[r2SCAN with HSE06 band edges] triclinic Li2O4Rb2Si (space group No. 2), F_O, on the 2i (0.23, 0.21, 0.9) site: unpaired-electron count n_unp at a net charge of +1 = 0.00, unpaired-electron count n_unp at a net charge of 0 = 1, unpaired-electron count n_unp at a net charge of -1 = 0.00
[r2SCAN with HSE06 band edges] lambda-BO3Pr, Si_B: unpaired-electron count n_unp at a net charge of +1 = 0.00, unpaired-electron count n_unp at a net charge of 0 = 1, unpaired-electron count n_unp at a net charge of -1 = 0.00
[r2SCAN with HSE06 band edges] Ca3InP3 (space group Pnma), P on In's site (remark: further charges may be stable): unpaired-electron count n_unp at a net charge of +2 = 0.00, unpaired-electron count n_unp at a net charge of 0 = 0.00, unpaired-electron count n_unp at a net charge of -1 = 1, unpaired-electron count n_unp at a net charge of -2 = 0.00
[r2SCAN+rVV10 with HSE06 band edges] trigonal lithium calcium yttrium bromide LiCaYBr6 (space group No. 163), Y_Ca (remark: further charges may be stable): unpaired-electron count n_unp at a net charge of +1 = 0.00, unpaired-electron count n_unp at a net charge of 0 = 1
[r2SCAN+rVV10 with HSE06 band edges] orthorhombic Ba2Ge2Te5 (space group No. 33), Sb_Te, at (0.06, 0.68, 0.95), Wyckoff 4a: unpaired-electron count n_unp at a net charge of 0 = 1, unpaired-electron count n_unp at a net charge of -1 = 0.00
[r2SCAN with HSE06 band edges] cristobalite-type BAsO4 (space group I-4), O vacancy (remark: further charges may be stable): unpaired-electron count n_unp at a net charge of +2 = 0.00, unpaired-electron count n_unp at a net charge of +1 = 1, unpaired-electron count n_unp at a net charge of 0 = 0.00
[r2SCAN with HSE06 band edges] CaGeSiO5 (space group C2/c), O vacancy, site 8f at 0.19 0.43 0.91: unpaired-electron count n_unp at a net charge of +2 = 0.00, unpaired-electron count n_unp at a net charge of 0 = 0.00, unpaired-electron count n_unp at a net charge of -1 = 1, unpaired-electron count n_unp at a net charge of -2 = 0.00
[r2SCAN with HSE06 band edges] HgBeSe2 (space group I-42d), interstitial Be: unpaired-electron count n_unp at a net charge of +2 = 0.00, unpaired-electron count n_unp at a net charge of +1 = 1, unpaired-electron count n_unp at a net charge of 0 = 0.00